9R elemental lithium(01-15) (#166) was studied in r²SCAN, where its WF equals 3.15 eV. As measured, Li (phase not stated) has a work function of 2.9 eV (relatively uncertain value, field emission).